According to r²SCAN, Er substituting for Mg in ilmenite-type MgGeO3 (R-3) (1 in 8) has a substitution energy E_sub of 0.36 eV. According to HSE, a (110) slab of Ti3Fe2Pd (P4/mmm) (d_slab = 4.1 Å) has a density of states within about 0.2 eV of the Fermi energy of 0.500 states/eV per atom. At the evGW0@r2SCAN level, CaAg2GeS4 (I222) shows a strong optical absorption onset E_onset at 10 μm⁻¹ of 3.483 eV, an optical reflectance for 589 nm light of 19.78 %, an index of refraction at 589 nm of 2.602, an imaginary refractive index (589 nm) of 0.011, an index of refraction at 193 nm of 2.587 and an imaginary refractive index (193 nm) of 1.523. At the r²SCAN level, a substitutional As impurity at the P site in skutterudite iridium triphosphide (Im-3) (1/24 substitution) shows a substitution energy E_sub of 0.50 eV. According to BLYP, Ti2Cr2AlC3 MAX phase has a density of states within about 0.4 eV of the Fermi energy of 0.558 states/eV per atom, a spin polarisation in the vicinity of the Fermi level of 20.97 % and a largest local spin magnetic moment μ_spin of 0.972 μ_B. At the vdW-DF-cx level, a substitutional Ta impurity at the Zr site (next to 3 C and 3 N) in Zr2TiCN2 (P3m1) (1/8 substitution) shows a density of states within about 0.4 eV of the Fermi energy of 0.337 states/eV per atom. According to SOGGA, a neutral Sn-on-Au antisite (12-fold site) in Au7GaSn2Sb2 (I4/mmm) (24-atom cell) has a density of states within about 0.4 eV of the Fermi energy of 0.474 states/eV per atom. According to LDA, HfTi2S6 (C2/m) has a ΔEf of -1.54 eV/atom.